Simulation summary

With PBEsol, we obtain for MoCo5 in P-62m a bulk modulus K of 269 GPa. With PBEsol, we obtain for HfAu4Al in Cmmm a bulk modulus K of 169 GPa. Calculations on Se4I4Br3Cl in P1 with rVV10 yield a bulk modulus K of 13 GPa. With HSE06, we obtain for Ir5Cd in P4/mmm a bulk modulus K of 289 GPa. Calculations on Al2Cl2IBr3 in P1 with rVV10 yield a bulk modulus K of 20 GPa. Calculations on SrAuAs in P63/mmc with PET-OMAD-S (machine-learned potential) yield a bulk modulus K of 62 GPa. With PET-OMat-S (machine-learned potential), we obtain for NbMoGe4 in C2/m a bulk modulus K of 140 GPa. With MACE-MPA-0 (machine-learned potential), we obtain for MgZn3S3Te in Pmn21 a bulk modulus K of 57 GPa.